Computed values

LiCu<sub>3</sub>Zr<sub>2</sub>O<sub>6</sub> (P6<sub>3</sub>/mcm, hexagonal) | DFT-r2SCAN | density: 5.06 g/cm³ | energy relative to competing phases: 61 meV per atom | atomisation energy per atom: 5.74 eV/atom
Mn4Ir5Au3Al2 (P4mm) | DFT-r2SCAN | enthalpy of formation: -0.50 eV/atom